Calculated properties

NdMg5Bi4 (P-3m1) was studied in r²SCAN, with independent particles, where its film k at 193 nm equals 2.12 and its film refractive index at 193 nm equals 0.77.
Ti4CN2 (Cmcm) was studied in r²SCAN, with independent particles, where its film k at 193 nm equals 2.11, its film refractive index at 193 nm equals 1.97 and its thickness for OD 3 at 193 nm equals 50 nm.
Within r²SCAN, with independent particles, divanadium nitride (V2N) (P-3m1) is found to have a film k at 193 nm of 1.91, a film refractive index at 193 nm of 1.35 and a thickness for OD 3 at 193 nm of 58 nm.
Within r²SCAN+D4, with independent particles, Sb8Te3 (R-3m) is found to have a film k at 193 nm of 1.55 and a film refractive index at 193 nm of 0.98.
Ho2Mo2C3 (C2/m) was studied in r²SCAN, with independent particles, where its film k at 193 nm equals 2.02, its film refractive index at 193 nm equals 1.72 and its thickness for OD 3 at 193 nm equals 53 nm.
Zr4CuZn (P4/mcc) was studied in r²SCAN, with independent particles, where its film k at 193 nm equals 1.67 and its film refractive index at 193 nm equals 1.09.
silver subfluoride (Ag2F) was studied in r²SCAN+D4, with independent particles, where its film k at 193 nm equals 0.88 and its film refractive index at 193 nm equals 1.69.
Mn3Co4Al (I4/mmm) was studied in r²SCAN, with independent particles, where its film k at 193 nm equals 1.78 and its film refractive index at 193 nm equals 1.21.
Within r²SCAN with the gap of HSE06, with independent particles, InMoO4 (Cmmm) is found to have a film k at 193 nm of 1.01, a film refractive index at 193 nm of 1.92 and a thickness for OD 3 at 193 nm of 105 nm.
Pr2Pd12As7 (P-3) was studied in r²SCAN, with independent particles, where its film k at 193 nm equals 1.83 and its film refractive index at 193 nm equals 1.80.
Within r²SCAN, with independent particles, Rh2As (Fm-3m) is found to have a film k at 193 nm of 1.53 and a film refractive index at 193 nm of 1.21.
laitakarite (Bi4Se2S) was studied in r²SCAN+D4, with independent particles, where its film k at 193 nm equals 1.45 and its film refractive index at 193 nm equals 0.73.
Within r²SCAN with the gap of HSE06, with independent particles, Ho3NTe3 (P21/c) is found to have a film k at 193 nm of 2.01 and a film refractive index at 193 nm of 1.95.
Within r²SCAN with the gap of HSE06, with independent particles, LaBO3 (Pnma) is found to have a film k at 193 nm of 0.00 and a film refractive index at 193 nm of 2.18.
La2Sc2Si2O (I4/mmm) was studied in r²SCAN, with independent particles, where its film k at 193 nm equals 2.16, its film refractive index at 193 nm equals 1.65 and its thickness for OD 3 at 193 nm equals 50 nm.
Within r²SCAN with the gap of HSE06, with independent particles, Sr2Ga2O5 (Pbam) is found to have a film k at 193 nm of 0.26 and a film refractive index at 193 nm of 2.20.
Within r²SCAN, with independent particles, Hf2ZnN (P63/mmc) is found to have a film k at 193 nm of 1.64, a film refractive index at 193 nm of 2.17 and a thickness for OD 3 at 193 nm of 64 nm.
In3Se2S2 (C2/m) was studied in r²SCAN+rVV10 with the gap of HSE06, with independent particles, where its film k at 193 nm equals 2.03, its film refractive index at 193 nm equals 2.01 and its thickness for OD 3 at 193 nm equals 52 nm.
Ti3CBi (Pm-3m) was studied in r²SCAN+rVV10, with independent particles, where its film k at 193 nm equals 2.32 and its film refractive index at 193 nm equals 1.32.
Within r²SCAN, with independent particles, HfTa2C3 (P-3m1) is found to have a film k at 193 nm of 2.10 and a film refractive index at 193 nm of 2.11.
orthorhombic perovskite CaOsO3 was studied in r²SCAN, with independent particles, where its film k at 193 nm equals 0.96, its film refractive index at 193 nm equals 2.20 and its thickness for OD 3 at 193 nm equals 109 nm.
BaCrF7 (P21/c) was studied in r²SCAN with the gap of HSE06, with independent particles, where its film k at 193 nm equals 0.38 and its film refractive index at 193 nm equals 1.50.
Within r²SCAN, with independent particles, Pr2B5 (C2/c) is found to have a film k at 193 nm of 1.83, a film refractive index at 193 nm of 1.86 and a thickness for OD 3 at 193 nm of 58 nm.
Ca3Ga2O6 (I4/mmm) was studied in r²SCAN with the gap of HSE06, with independent particles, where its film k at 193 nm equals 0.23 and its film refractive index at 193 nm equals 2.21.
In5Bi2Te (Cm) was studied in r²SCAN+rVV10, with independent particles, where its film k at 193 nm equals 1.98 and its film refractive index at 193 nm equals 0.67.
FeB-type hafnium monosilicide was studied in r²SCAN, with independent particles, where its film k at 193 nm equals 2.53, its film refractive index at 193 nm equals 2.05 and its thickness for OD 3 at 193 nm equals 41 nm.
Within r²SCAN+rVV10, with independent particles, NaCd2Bi2 (P4/nmm) is found to have a film k at 193 nm of 1.87 and a film refractive index at 193 nm of 0.56.
Pd3AgBi (Cm) was studied in r²SCAN+rVV10, with independent particles, where its film k at 193 nm equals 1.61, its film refractive index at 193 nm equals 1.40 and its thickness for OD 3 at 193 nm equals 68 nm.
Sr2FePdO6 (R-3) was studied in r²SCAN, with independent particles, where its film k at 193 nm equals 0.51 and its film refractive index at 193 nm equals 1.16.
ZnBiSb (P1) was studied in r²SCAN, with independent particles, where its film k at 193 nm equals 2.04 and its film refractive index at 193 nm equals 0.72.
SrAu8Bi3 (R3m) was studied in r²SCAN+rVV10, with independent particles, where its film k at 193 nm equals 1.92, its film refractive index at 193 nm equals 1.24 and its thickness for OD 3 at 193 nm equals 58 nm.
Mo3Si4 (I4/mmm) was studied in r²SCAN, with independent particles, where its film k at 193 nm equals 3.17 and its film refractive index at 193 nm equals 2.71.